orthorhombic NiCo5ZrGe6 (Cmm2) by MACE-MPA-0 (machine-learned potential) -> energy of formation -0.34 eV per atom